DFT results

## InSeBr (P3m1)
vdW-DF3-opt1 results
energy relative to the P63mc structure: -0.95 meV/atom

## wurtzite ZnS (P6$_{3}$mc), input structure: wurtzite (B4)
PBEsol+D3(BJ) results
energy relative to the P63mc structure: 2.13 meV/atom

## CaAgAs (I41md)
SevenNet-l3i5 (machine-learned potential) results
energy relative to the P63mc structure: 89.40 meV/atom